| compound | space group | functional | net spin moment [Bohr magnetons per atom] |
|---|---|---|---|
| AcNaS$_2$ | P3m1 | r²SCAN | 0.00 |
| CuNiS$_4$ | P2$_1$/c | r²SCAN | 0.00 |
| YPaIr2Ge4 | Immm | r²SCAN | 0.00 |
| Ac2HgCdGa6 | P-4m2 | GGA-PBEsol | 0.00 |
| Br$_6$Ge$_2$Ra | Cmmm | r2SCAN+rVV10 | 0.00 |
| Ba$_2$LaO$_6$Ta | C2/m | r²SCAN | 0.00 |
| K4NaNb3O10 | Cm | r²SCAN | 0.00 |
| NbTi$_2$ | P$\bar{3}$m1 | r²SCAN | 0.00 |
| AuBaSb | P6$_3$/mmc | optB86b-vdW | 0.00 |
| AlMoO$_6$Sc | Pbcn | r2SCAN+U | 0.00 |
| F$_5$HfNa | Pnma | r²SCAN | 0.00 |
| CsTeTl | P3m1 | r2SCAN+rVV10 | 0.00 |
| I$_2$Si | P$\bar{3}$m1 | r2SCAN+D4 | 0.00 |
| BrNbSe | R3m | HSE06+D3 | 0.00 |
| Cl$_6$CsHfRb | P3m1 | r²SCAN | 0.00 |
| C$_3$CoThY$_3$ | Imm2 | r²SCAN | 0.00 |